DFT results

| crystal | case | method | remark | spin splitting at the top of the valence band (E_minority − E_majority) [eV] |
|---|---|---|---|---|
| ZnO (P63mc) with Tl on 2.78% of the Zn sites (1.2×10²¹ cm⁻³) | periodic array of neutral dopants, at the undoped r2SCAN lattice, no spin-orbit coupling | HSE06 on r²SCAN geometries | not checked against measurements; unreliable, as the coarse k-mesh may polarize the carriers falsely; its carriers are neither clearly free nor bound | 0.033 |